Simulation summary

[r2SCAN] Li3SbS3 in R-3, -1% biaxial strain in the (0001) plane: average electron effective mass = 0.80 m_0
[HSE06] CrSnInCl6 in P3, +1.5% shear, axes [1-100] and [11-20]: maximum site-projected spin moment = 2.840 Bohr magnetons
[MACE-MPA-0 (machine-learned potential)] Hf2Ag2ZnF14 in C2/m, at 2.5 GPa: V/N = 14.5 Å3/atom
[PET-MAD-S 1.6 (machine-learned potential)] V2NbTaPbO11 in R3m, ε_biax = -2% in the (0001) plane: strain energy = 7.487 meV per atom, direction-averaged in-plane stress σip (positive for tension) = -3.927 GPa